The (1 1 1) face of W (6.4 Å film) was studied in revPBE, where its density of electronic states g(E) within roughly 0.2 eV on either side of the Fermi level equals 0.925 states/eV per atom. Within PBEsol, a (111) surface slab of Nb3Sn (about 7 Å thick, with Au for the outermost Sn) (remark: doubtful) is found to have a density of electronic states g(E) within roughly 0.2 eV on either side of the Fermi level of 1.271 states/eV per atom. Within PW91, the (10-10) surface of ZrTi2N3 (P-3m1) (8.0 Å film) is found to have a density of electronic states g(E) within roughly 0.2 eV on either side of the Fermi level of 0.533 states/eV per atom. The (1 0 0) face of C54 TiGe2 (No. 70) (3.8 Å film) was studied in WC, where its density of electronic states g(E) within roughly 0.2 eV on either side of the Fermi level equals 0.700 states/eV per atom.